Calculated properties

[HSE06] m-HfO₂, substitutional silicon impurity at the hafnium site (Si_Hf), overall spin moment 1 μB when the defect charge is -1, 0 μB when it is -2 (remark: the host also self-traps holes; such energies were too low in their lab check): vertical luminescence energy for valence-band hole capture, initial defect charge -2 = 3.75 eV
[B2GP-PLYP-D3(BJ)//ωB97X-D3(BJ)] electron-attachment-induced cleavage of vapor-phase CHF₂CN into neutral CF₂CN and the atomic hydrogen anion, parent molecule: difluoroacetonitrile (remark: not checked against measurements): 0 K thermochemical limit for the reaction = 3.55 eV
[r2SCAN+rVV10] tetragonal (P42/nmc) Hf0.5Zr0.5O2 with Sr on 6.25% of the cation sites and compensating vacancies on 3.12% of the O sites, clamped to the polar phase's (111) plane at 0% biaxial strain, in its own lowest orientation, one quasi-random Hf15Zr15Sr2O62 cell (remark: the tetragonal cell is distorted, and is tetragonal only on average): average Bader charge per Sr atom = 1.60 e, average Bader charge per Hf atom = 2.73 e, average Bader charge per Zr atom = 2.69 e, average Bader charge per O atom = -1.36 e
[r2SCAN on r2SCAN+rVV10 geometries] clean C54-TiSi₂(001), intact adsorbed HF, surface concentration Γ = 0.64 nm⁻² (remark: the thin slab distorts; the surface is metastable, as it has a lower form): work function of the adsorbate-covered surface = 3.81 eV
[PBEsol on r2SCAN geometries] CuAl₂ (I4/mcm), substitutional gallium impurity at the aluminum site (Ga_Al), element-rich limits at μ_i = μ_i(pure element) or where a vacancy formation energy reaches zero, other compounds neglected (remark: not checked against measurements): dissolution energy of Ga from bulk Ga (Cu-rich) = -0.13 eV, dissolution energy of Ga from bulk Ga (Al-rich) = 0.13 eV
[PBEsol (partly with r2SCAN force constants) + T-matrix and Boltzmann transport] zinc-blende GaP (F-43m), W on Ga's site, charge -1, no free-carrier scattering, 1e20 defects/cm³ (remark: the same calculation in r2SCAN missed its lab check on dopants that give free carriers; the defect's scattering is probably a little low; from a small supercell, whose images affect the defect strongly): κ_L (300 K, boundary MFP 20 nm) = 6.21 W/(m·K), κ_L (300 K, boundary MFP 100 nm) = 12.7 W/(m·K), κ_L (300 K, boundary MFP 1000 nm) = 22.6 W/(m·K)
[HSE06] KAg2 (P63/mmc), r2SCAN structure: Sharvin conductance per unit area through the (0001) plane = 0.305 ×10¹⁵ S/m², Sharvin conductance per unit area through the (10-10) plane = 0.346 ×10¹⁵ S/m², Sharvin conductance per unit area through the (11-20) plane = 0.356 ×10¹⁵ S/m², Sharvin conductance per unit area through the (10-11) plane = 0.384 ×10¹⁵ S/m²
[harmonic transition-state theory on rev-vdW-DF2] NH₃(ads) → NH₂(ads) + H(ads) on Rh(111) at a N precoverage of 6.0 nm⁻², slab area 1.01 × 10⁻¹⁴ cm² per cell (remark: this method missed its lab check on clean surfaces' barriers; the layer has a lower arrangement that the search missed): decadic logarithm of the forward rate coefficient in s⁻¹ at 200 °C = -3.3, decadic logarithm of the forward rate coefficient in s⁻¹ at 300 °C = -0.4, decadic logarithm of the forward rate coefficient in s⁻¹ at 400 °C = 1.7, common logarithm of the reaction probability per surface collision from the gas phase at 300 °C, layer blocking not included = -4.9
[optB88-vdW//rev-vdW-DF2] reaction AlH2(EtCp)* → AlH2* + (EtCp)* on Al-terminated RuAl(100) (remark: this method puts whole depositions too far uphill): reaction energy relative to isolated adsorbed species, without coadsorbate interactions = 0.20 eV
[r2SCAN+rVV10] polar orthorhombic (Pca21) Hf₀.₅Zr₀.₅O₂ with Y on 6.25% of the cation sites and compensating vacancies on 1.56% of the O sites, single-domain (001) epitaxial film at -2% in-plane biaxial strain, single Hf₁₅Zr₁₅Y₂O₆₃ SQS, 1 ∥ long axis, 3 ∥ polarization defined relative to the fluorite phase (remark: not checked against measurements): piezoelectric coefficient e33 = -0.91 C/m², piezoelectric coefficient e31 = -0.58 C/m², piezoelectric coefficient e32 = -1.70 C/m², piezoelectric coefficient e15 = 0.01 C/m², piezoelectric coefficient e24 = 0.78 C/m²
[HSE06 on r2SCAN+rVV10 geometries] m-ZrO₂ (space group P21/c) with uncompensated oxygen vacancies at 1.56% of oxygen sites, epitaxially constrained to the polar phase's 0% biaxially strained (111) plane, in its own most stable orientation, Zr₃₂O₆₃ cell (remark: not checked against measurements; the monoclinic phase is strongly distorted): theoretical energy band gap (counting any defect levels) = 2.4 eV
[ωB97M-V without VV10//ωB97X-D3(BJ)] gaseous BiPh2, name: diphenylbismuth (remark: not checked against measurements): rotationally averaged electronic polarisability in the static limit = 28.8 Å³
[RPBE + defect scattering theory] Al8Mo3 (C2/m), cell with β = 101° (remark: not checked against measurements; this defect holds the excess only above a site fraction of about 1e-08 at 400 °C; only the initial slope, as a whole at.% may add far less; may not be converged with the cell's size): residual resistivity per at.% of excess Al (dilute limit, with Al on Mo's site as the compensating defect, at the 4i Mo site) = 4230 μΩ cm
[transition-state theory on r2SCAN+rVV10] clean (100) surface of TiN, reaction Ru(EtCp)(dmpd) → Ru(dmpd)* + EtCp* (Ru(EtCp)(dmpd) = (2,4-dimethylpentadienyl)(ethylcyclopentadienyl)ruthenium) at a full inhibitor layer of 3-hexyne (bound by hexyne → C6H9* + ½ H2; 2.8 per nm²), 10 Pa gas pressure, 1.78 nm² cell (remark: not checked against measurements; a surface atom is drawn up, over an unknown barrier; from a constrained structure, not a true saddle; with estimated vibrations): Arrhenius activation energy of the surface reaction starting from the adsorbed state at 250 °C = 4.95 eV, log10 of the prefactor of the reaction from the adsorbed state in s⁻¹ at 250 °C = 13.9, log k (base 10, k in s⁻¹) for the surface reaction from the adsorbed state at 250 °C = -33.8, log10 of the reactive sticking probability at 250 °C = -45.6
[r2SCAN-D4/SMD//B3LYP-D4 with no outer waters and a literature proton hydration energy] aqueous half-reaction [Cu(C2H3N3)2(H2O)3]²⁺ + e⁻ ⇌ [Cu(C2H3N3)2]⁺ + 3 H2O, ligand, in any protonation state: 1,2,4-triazole (remark: the same calculation in ωB97M-V/SMD missed its lab check; the method's mean absolute error on like measurements is 0.26 V): standard potential E° vs. SHE = 0.60 V
[PBEsol ΔSCF on r2SCAN+rVV10 geometries] clean CoSi₂(111) surface with Si–Co–Si trilayer termination, C atom (bonded to F, and to 3 Si of the surface) of intact adsorbed CF, surface concentration Γ = 0.91 nm⁻² (remark: its lab check passed, but had no case like this; at best metastable, as a reacted form is lower; a bond of the surface opens): C 1s BE (vs. E_F, one-point calibration to experiment) = 284.86 eV
[r2SCAN ΔSCF] alpha-quartz SiO₂ (P3₂21), complex of a substitutional phosphorus impurity at the silicon site and a substitutional boron impurity at the silicon site (P_Si–B_Si), charge 0, atom: B with 3 O at 1.37 to 1.38 Å, part of the defect (remark: such values missed their lab check, which had only other elements): ΔE_B(B 1s) relative to B_Si (q = -1) = 1.39 eV, initial-state term of ΔE_B(B 1s) (reference: B on the Si site, defect charge -1) = 1.36 eV, core-hole screening contribution to the B 1s binding-energy shift with respect to substitutional B_Si with charge -1 = 0.03 eV
[LC-ωPBE-D3(BJ)/SMD//B3LYP-D4] aqueous cleavage of the Si-N bond of Si(OH)2-NH in the ring Si(OH)2NH(SiH2NH) (a cluster model of silicon nitride) by water, in neat water with 3 additional explicit waters, associative route (remark: this method missed its lab check; ωB97M-V's Si-N barriers are far below those from measured etch rates): activation free energy at 25 °C (largest rise from the reactants or any earlier minimum) = 46.4 kJ/mol, log₁₀(k_TST/s⁻¹) per bond (pure H₂O, 25 °C) = 4.7
[PBEsol] Mg-doped m-Hf₀.₅Zr₀.₅O₂ (P21/c), 3.12 cat% Mg, with 1.56% compensating O vacancies, epitaxial constraint: polar phase (001), biaxial strain +3%, orientation of lowest energy for this phase, 1 SQS, Zr₁₆Hf₁₅MgO₆₃ (remark: not checked against measurements): mean strain-clamped static permittivity, electronic plus ionic = 19.6, low-frequency clamped dielectric constant normal to the film, long and twofold axes in-plane = 21.5, orientationally averaged ε_∞ = 5.04, lowest principal clamped static permittivity ε^S = 16.7, middle principal static relative permittivity at fixed strain = 20.4, maximum principal value of the clamped static dielectric tensor (constant strain) = 21.6
[LDA on r2SCAN geometries] BAs (F-43m), (111) intrinsic stacking fault, stretched by 3% perpendicular to the plane, with the work term for that constant stress included (remark: not checked against measurements): planar fault energy = -4.9 mJ/m²
[harmonic transition-state theory on RPBE//rev-vdW-DF2] the reaction iPr-amd* → CH3CH(CH3)NC(CH3)NC(CH3)CH3* + H* on Cu(111), iPr-amd: N,N'-diisopropylacetamidinate: decadic logarithm of the forward rate coefficient in s⁻¹ at 200 °C = 2.0, decadic logarithm of the forward rate coefficient in s⁻¹ at 300 °C = 3.9, decadic logarithm of the forward rate coefficient in s⁻¹ at 400 °C = 5.3, log10 of the reverse rate constant in s⁻¹ at 300 °C, per site at unit coverages = 11.6
[r2SCAN+rVV10] a-SiO_x with x = 1.5 (simulation cell: Si₄₄O₆₆), one H2O molecule, at rest in the lowest-energy site of one cell, centered 2.69 Å from the nearest atom of the pristine glass, shortest contact H–O 1.88 Å (remark: the glass is a bond-switching model): total Bader charge of the molecule = 0.01 e, max. bond length (molecule) = 0.974 Å, largest shift in position of a host atom = 0.06 Å, strain energy of the glass network = 0.06 eV
[HSE06-D3(BJ)//r2SCAN+rVV10] β-ZrF₄ (100) surface, reaction Zr* + 4 F* + 3 SiH4(g) → Zr vacancy + ZrH3F(g) + 3 SiH3F(g) at a top Zr atom (originally bonded to 6 F), periodic surface cell, 1.54 nm² in area (remark: r2SCAN+rVV10 missed its lab check on which materials etch): overall reaction energy per removed atom = 6.65 eV
[r2SCAN+rVV10] W(110) (clean surface), reaction Ta(NtBu)(NMe2)3 → C10H26N4Ta* + H* (by C-H scission; Ta(NtBu)(NMe2)3 = (tert-butylimido)tris(dimethylamido)tantalum), 1.13 nm² of surface per supercell (remark: this method missed its lab check on barriers): activation barrier relative to the adsorbed state = 0.57 eV, energy of the transition state with respect to the separated reactants = -4.03 eV